Simulation summary

With GGA-PBEsol, we obtain for Mg2TiZrO6 (R3) (remark: doubtful) a me* of 3.55 m₀.

Calculations on Si2GeSn (P3m1) (at 2 GPa) with GGA-PBE yield a volume change of -2.969 %.

With GGA-PBEsol, we obtain for B2 RuHf (Pm-3m) (remark: without LO-TO splitting) an ω_max(Γ) of 172 cm-1.

With GGA-PBEsol, we obtain for Nb2CN (Fd-3m) a calculated electronic band gap of 0.00 eV.

Calculations on HfTi3Si8 (C222) with DFT-LDA yield a mean density of states in a window of roughly ±0.4 eV centred on EF of 0.341 states/eV per atom.

Calculations on LuYOsMg (F-43m) with GGA-PBEsol yield a mean density of states in a window of roughly ±0.2 eV centred on EF of 0.593 states/eV per atom and an average Fermi velocity of 4.616 10⁵ m/s.

Calculations on SiO2 (C2) with revPBE yield a me* of 1.62 m₀. As measured, SiO2 (amorphous) has an electron mass of 0.5 m_e (film, tunnelling effective mass, thermally grown thin oxide, Fowler-Nordheim tunnelling).

With GGA-PBEsol, we obtain for Al4PAs3 (Amm2) a me* of 0.30 m₀.

With DFT-LDA, we obtain for RuGe (Pm-3m) (+2.4% uniaxial strain along [001]) an elastic strain energy of 8.611 meV atom⁻¹ and a uniaxial stress (tension positive) of 8.709 GPa.

With WC, we obtain for CdTe (Fm-3m) (on the lattice of SnTe) a total DOS at the Fermi energy of 0.584 states/eV per atom and an average Fermi velocity of 4.581 10⁵ m/s.

With GGA-PBEsol, we obtain for ZnCdSi2O6 (Cm) (-0.75% biaxial strain in the (010) plane) (remark: doubtful) a hole effective mass mh* harmonically averaged over directions of 0.870 m₀.

With vdW-DF-cx, we obtain for ZrVWC2 (R3m) (+2.4% biaxial strain in the (0001) plane, other dimensions held) a mean density of states in a window of roughly ±0.2 eV centred on EF of 0.324 states/eV per atom.